First-principles data

Within ωB97X-D3(BJ), the transition state of the gas-phase reaction Hf(CH3O)(MeCp)2(CH3) + HOSiH2OSiH2OH → Hf(OSiH2OSiH2OH)(CH3O)(MeCp)(CH3) + MeCpH (singlet path; second reactant: a molecular model of a pair of neighbouring silanols; surface modeled: silica; MeCpH: 1-methylcyclopentadiene) is found to have a Hf···C separation in the bond undergoing cleavage of 2.57 Å, a Mayer bond index of the breaking Hf···C bond of 0.81, a H···O separation in the bond undergoing cleavage of 1.26 Å, a Mayer bond index of the breaking H···O bond of 0.35, an interatomic distance R(Hf-O) of the incipient bond of 2.15 Å and a Mayer bond order of the forming Hf-O bond of 0.54.
Within ωB97X-D3(BJ), gaseous HfMeF2 (name: difluoro(methyl)hafnium) is found to have a Hf–C interatomic distance of 2.212 Å, a distance from central Hf to ligand F of 1.916 Å, an angle subtended at Hf by C and F of 116 ° and a θ(F–Hf–F) of 125 °.
the gas-phase reaction HfCpCl3 + Si(OH)(CH3)(OSiH3)2 → Hf(OSi(CH3)(OSiH3)2)Cl3 + CpH (second reactant: a molecular model of a silanol beside a methyl; surface modeled: a low-k organosilicate) was studied in ωB97X-D3(BJ), where its length of the reacting Hf–C bond in the first reactant equals 2.47 Å, its Mayer bond order of the reacting Hf-C bond in the first reactant equals 1.82, its Hirshfeld charge of Hf in the first reactant equals 0.56 e, its H–O bond length (reacting bond, second reactant) equals 0.96 Å and its Mayer bond index for the H-O bond that reacts in the second reactant equals 0.93.
Within ωB97X-D3(BJ), the gas-phase reaction HfI4 + Si(CH3)(OSiH3)3 → Hf(CH3)I3 + SiI(OSiH3)3 (second reactant: a molecular model of a methyl; surface modeled: a low-k organosilicate) is found to have a r_Hf–C (new bond in product 1) of 2.16 Å, a MBO of the newly formed Hf–C bond in product 1 of 1.14, a Hirshfeld charge of Hf in the first product of 0.49 e, a Si-I distance (new bond, second product) of 2.43 Å, a Mayer bond order of the new Si-I bond in the second product of 1.07 and a net charge on the second product's reaction-site silicon from Hirshfeld population analysis of 0.53 e.